Computed values

crystal, case, functional, remark, result
"F/Si(100)-(2×1) (two F per dimer, one on each atom)", "one impact of a neutral 50 eV Ar atom, angle of incidence 75° (normal = 0°), 1.24 Å from F 1.5 Å above the top and 0.74 Å from F 1.5 Å above the top, 0 K, depth below the topmost host atom, negative for positions above it", r2SCAN molecular dynamics, "one trajectory, not a mean", slab kinetic energy at 0.8 fs 0.00 eV; slab kinetic energy at 5 fs 0.00 eV; slab kinetic energy at 9.2 fs 0.00 eV; slab kinetic energy at 13.4 fs 0.02 eV; slab kinetic energy at 17.6 fs 0.05 eV; slab kinetic energy at 21.8 fs 0.07 eV
"surface-chlorinated monoclinic HfO₂(1̄11), Cl coverage 2.3 terminal + 6.9 bridging per nm²", "one impact of a neutral 50 eV Ar atom, incident along the normal, aimed at a point 0.1 Å from the middle of the widest gap between the top atoms, trajectory axis 0.14 Å from O sitting 0.6 Å below the top and 1.89 Å from Hf sitting 0.1 Å below the top, slab temperature 0 K, depth below the host's uppermost atom (above it counts as negative)", r2SCAN molecular dynamics, "one trajectory, not a mean", slab kinetic energy at 26.9 fs 2.24 eV; slab kinetic energy at 30.2 fs 6.80 eV; slab kinetic energy at 62.5 fs 20.17 eV; slab kinetic energy at 102.2 fs 11.55 eV; slab kinetic energy at 207.8 fs 12.10 eV; slab kinetic energy at 330.8 fs 11.63 eV
two-dimensional WSe₂ monolayer, "one impact of a neutral 25 eV Xe atom, perpendicular impact aimed 0.51 Å off the topmost Se and 1.48 Å off W 1.7 Å under the top, slab held at 0 K, depths counted downward from the highest host atom, negative above it", r2SCAN molecular dynamics, "one trajectory, not a mean", slab kinetic energy at 1.3 fs 0.00 eV; slab kinetic energy at 11.6 fs 0.00 eV; slab kinetic energy at 22.3 fs 0.01 eV; slab kinetic energy at 33.4 fs 0.18 eV; slab kinetic energy at 46.1 fs 3.48 eV; slab kinetic energy at 49.3 fs 5.51 eV
"Mo(110), with half a layer of O in threefold hollows (2×1)", "one impact of a neutral 35 eV Ar atom, incident along the normal, on a line that passes 0.97 Å from Mo 0.1 Å below the top and 1.70 Å from Mo at the top, slab at 0 K, depths below the host's highest atom, negative above it", r2SCAN molecular dynamics, "one trajectory, not a mean", slab kinetic energy at 1 fs 0.00 eV; slab kinetic energy at 6 fs 0.00 eV; slab kinetic energy at 11 fs 0.00 eV; slab kinetic energy at 16 fs 0.01 eV; slab kinetic energy at 21.1 fs 0.19 eV; slab kinetic energy at 25.4 fs 2.63 eV
clean Si₀.₅Ge₀.₅(100) with the p(2×2) buckled-dimer reconstruction, "one impact of a neutral 50 eV Ar atom, incident at 55° from the normal, on a line that passes 0.66 Å from Si 3.0 Å below the top and 1.91 Å from Si 1.8 Å below the top, slab at 0 K, depths below the host's highest atom, negative above it", r2SCAN molecular dynamics, "one trajectory, not a mean", slab kinetic energy at 26.1 fs 0.05 eV; slab kinetic energy at 30.3 fs 0.10 eV; slab kinetic energy at 48.3 fs 4.28 eV; slab kinetic energy at 66.1 fs 17.24 eV; slab kinetic energy at 116.9 fs 22.91 eV; slab kinetic energy at 176.5 fs 14.87 eV
freestanding 1LG, "one impact of a neutral 5 eV Cl atom, normal impact, aim point at in-plane distances of 1.10 and 1.11 Å from two outermost-layer C atoms, sample at 0 K, depths referenced to the topmost host atom, negative outward", r2SCAN molecular dynamics, "one trajectory, not a mean", slab kinetic energy at 1.3 fs 0.00 eV; slab kinetic energy at 12.2 fs 0.00 eV; slab kinetic energy at 24.9 fs 0.11 eV; slab kinetic energy at 36.4 fs 1.13 eV; slab kinetic energy at 54.5 fs 2.86 eV; slab kinetic energy at 80.5 fs 2.64 eV
"F-bearing amorphous Al₂O₃, rearranged", "one impact of a neutral 35 eV Ar atom, along the surface normal, aimed 0.1 Å off the outermost atom (F), line of flight 0.07 Å from F located 1.3 Å above the top and 0.98 Å from Al at the top, substrate at 0 K, depths positive below the host's highest atom, negative above", r2SCAN molecular dynamics, "one trajectory, not a mean; a learned potential made the glass", slab kinetic energy at 291.7 fs 9.49 eV; slab kinetic energy at 333.7 fs 9.85 eV
"β-Si3N4(0001) with 6.0 NH2 and 6.0 NH per nm², after 6.0 exchanges per nm² of NH2 for Cl", "one impact of a neutral 50 eV Ar atom, incident along the normal, on a line that passes 0.08 Å from H 0.7 Å above the top and 0.49 Å from N 0.1 Å below the top, slab at 0 K, depths below the host's highest atom, negative above it", r2SCAN molecular dynamics, "one trajectory, not a mean", slab kinetic energy at 0.8 fs 0.00 eV; slab kinetic energy at 5 fs 0.00 eV; slab kinetic energy at 9.2 fs 0.00 eV; slab kinetic energy at 13.4 fs 0.02 eV; slab kinetic energy at 17.6 fs 0.33 eV; slab kinetic energy at 22.1 fs 5.22 eV
rearranged form of amorphous SiO2 with F, "one impact of a neutral 25 eV Kr atom, incident along the normal, on a line that passes 0.56 Å from F 1.4 Å below the top and 0.92 Å from Si 2.3 Å below the top, slab at 0 K, depths below the host's highest atom, negative above it", r2SCAN molecular dynamics, "the total energy wasn't well conserved; one trajectory, not a mean; a learned potential made the glass", slab kinetic energy at 1.3 fs 0.00 eV; slab kinetic energy at 9.8 fs 0.00 eV; slab kinetic energy at 18.5 fs 0.11 eV; slab kinetic energy at 28 fs 3.78 eV; slab kinetic energy at 41.2 fs 10.73 eV; slab kinetic energy at 57.6 fs 10.77 eV
uncovered Cu(111) substrate, "one impact of a neutral 25 eV Cl atom, incident perpendicular to a 0 K slab, targeted 0.1 Å from the uppermost Cu atom, undeflected path passing 0.10 Å from a top Cu atom and 1.36 Å from one 2.1 Å below the top, depths positive below and negative above the uppermost host atom", r2SCAN molecular dynamics, "one trajectory, not a mean", slab kinetic energy at 0.7 fs 0.00 eV; slab kinetic energy at 5.9 fs 0.00 eV; slab kinetic energy at 11 fs 0.00 eV; slab kinetic energy at 16.5 fs 0.91 eV; slab kinetic energy at 18.7 fs 5.61 eV; slab kinetic energy at 32.6 fs 16.38 eV
monolayer of WS2, "one impact of a neutral 15 eV Ar atom, incident along the normal, aimed at a point 0.1 Å from the highest W atom, on a line that passes 1.77 Å from S at the top and 1.80 Å from S at the top, slab at 0 K, depths below the host's highest atom, negative above it", r2SCAN molecular dynamics, "one trajectory, not a mean", slab kinetic energy at 74.4 fs 3.50 eV; slab kinetic energy at 90.5 fs 2.53 eV; slab kinetic energy at 103.9 fs 4.90 eV; slab kinetic energy at 116.7 fs 7.23 eV; slab kinetic energy at 160.5 fs 5.41 eV; slab kinetic energy at 499.6 fs 2.96 eV